DFT results

HSE06 hybrid DFT gives Sn2Ta [P6222] a DOS within ~0.2 eV of EF of 0.412 states/eV per atom.
DFT-LDA predicts that a free-standing 2D crystal of WNb2S4Se2 [Cm] (thickness 1 layer) has a DOS within ~0.2 eV of EF of 0.672 states/eV per atom.
WC gives a (001)-oriented surface of In2IrBa [Cmcm] (12.1 Å thick) a DOS within ~0.2 eV of EF of 0.591 states/eV per atom.
N12-SX gives the (11-20) surface of SrCu3 [R-3m] (8.3 Å film) a DOS within ~0.2 eV of EF of 0.355 states/eV per atom.
DFT (PBEsol) gives a (110)-oriented surface of Heusler SnRu2Mn (6.5 Å thick) (remark: not the ground state) a DOS within ~0.2 eV of EF of 0.986 states/eV per atom and a highest spin moment of any atom of 3.450 μB.
r2SCAN meta-GGA predicts that Pd2RhV2 [I4/mmm] has a DOS within ~0.2 eV of EF of 0.692 states/eV per atom.
r2SCAN meta-GGA predicts that CoIr3Ru [C2/m] has a DOS within ~0.2 eV of EF of 0.901 states/eV per atom, a near-EF spin polarization of -6.86 % and a highest spin moment of any atom of 2.027 μB.
r2SCAN meta-GGA gives a (10-11)-oriented surface of Ca4S3 [R-3m] (10.2 Å thick) a DOS within ~0.2 eV of EF of 0.313 states/eV per atom.
HSE06 hybrid DFT predicts that a thin (001)-oriented layer of SnAuPd3 (≈9-Å-thick layer, indices in the ordered crystal's lattice basis) has a DOS within ~0.2 eV of EF of 0.356 states/eV per atom.
AM05 predicts that a thin (110)-oriented layer of Al5Cu4Rh (t_film ≈ 9 Å, surface ∥ parent {310}_cubic, outermost Cu → Ni) has a DOS within ~0.2 eV of EF of 0.455 states/eV per atom.
DFT (PBEsol) gives a thin (110)-oriented layer of CuPd2V (ca. 8 Å thick) a DOS within ~0.2 eV of EF of 0.915 states/eV per atom.
r2SCAN meta-GGA predicts that a (111)-oriented surface of L12 ZnCu3 (8.4 Å thick) has a DOS within ~0.2 eV of EF of 0.403 states/eV per atom.
rev-vdW-DF2 gives a (11-20)-oriented surface of BiSc2S [R-3m] (3.8 Å thick) a DOS within ~0.2 eV of EF of 0.810 states/eV per atom.
HSE06 hybrid DFT predicts that a (10-11)-oriented surface of Au2Ca4Ge [R-3m] (4.3 Å thick) has a DOS within ~0.2 eV of EF of 0.813 states/eV per atom.
HISS predicts that the (010) surface of YRhGa [Pnma] (6.4 Å film) has a DOS within ~0.2 eV of EF of 0.318 states/eV per atom.
DFT-LDA gives the (110) surface of TiTaIr2 [P4/mmm] (6.1 Å film) a DOS within ~0.2 eV of EF of 0.863 states/eV per atom.
r2SCAN meta-GGA predicts that a (100)-oriented surface of Ni6Sc2Si [C2/m] (8.3 Å thick) has a DOS within ~0.2 eV of EF of 0.647 states/eV per atom.
DFT (PBEsol) gives a (110)-oriented surface of NiMo2W3 [Amm2] (7.8 Å thick) a DOS within ~0.2 eV of EF of 0.975 states/eV per atom.
HSE06 hybrid DFT predicts that a (010)-oriented surface of CuAl2 [P21/m] (9.7 Å thick) (remark: doubtful) has a DOS within ~0.2 eV of EF of 0.244 states/eV per atom.
DFT (PBEsol) predicts that a (100)-oriented surface of AlCuNb [I4mm] (5.7 Å thick) has a DOS within ~0.2 eV of EF of 0.560 states/eV per atom.
DFT (PBEsol) gives a (110)-oriented surface of ZnPt2Si2 [C2/m] (8.2 Å thick) a DOS within ~0.2 eV of EF of 0.273 states/eV per atom.
r2SCAN+SOC gives a (100)-oriented surface of GaAu2BaGe [P4/nmm] (9.2 Å thick) a DOS within ~0.2 eV of EF of 0.549 states/eV per atom.
DFT (PBEsol) gives a (110)-oriented surface of Al2PdPtBa [Cmme] (4.5 Å thick) (remark: doubtful) a DOS within ~0.2 eV of EF of 0.511 states/eV per atom.
HSE06 hybrid DFT gives a (110)-oriented surface of Al4ZnNi [I41/amd] (8.2 Å thick) a DOS within ~0.2 eV of EF of 0.340 states/eV per atom.
HISS gives the (101) surface of Mg2Au2Ag [P4/mbm] (11.9 Å film) a DOS within ~0.2 eV of EF of 0.280 states/eV per atom.
r2SCAN meta-GGA predicts that AuPd2Hf [P4/mmm] has a DOS within ~0.2 eV of EF of 0.307 states/eV per atom and an avg. Fermi velocity vF of 6.630 10⁵ m/s.
AM05 predicts that Ru2BaGe2 [Fddd] has a DOS within ~0.2 eV of EF of 0.296 states/eV per atom.
DFT (PBEsol) gives a (110)-oriented surface of CuPd3Pt2 [P4/mmm] (7.8 Å thick) a DOS within ~0.2 eV of EF of 1.470 states/eV per atom.
HSE06 hybrid DFT predicts that a (110)-oriented surface of Sc4AsSe4 [I4/m] (12.0 Å thick) has a DOS within ~0.2 eV of EF of 0.232 states/eV per atom.
HSE06 hybrid DFT gives Mn3Nb2Ta [P4/mmm] a DOS within ~0.2 eV of EF of 0.208 states/eV per atom.
HSE12 gives Ni4Co4Mn [I4/mmm] a DOS within ~0.2 eV of EF of 0.171 states/eV per atom, a near-EF spin polarization of 10.11 % and a highest spin moment of any atom of 3.878 μB.
WC gives the (110) surface of MnAl4 [I4/m] (8.8 Å film) a DOS within ~0.2 eV of EF of 0.531 states/eV per atom, a near-EF spin polarization of 7.34 % and a highest spin moment of any atom of 1.942 μB.